Q: What does PBEsol give for Pt2SnGeSe2 [P21]?
A: The volume is 19.4 Å³ per atom.